Simulation summary

## tetragonal ordered PbZr0.5Ti0.5O3 (#99)
GGA-PBE results
formation enthalpy: -2.54 eV/atom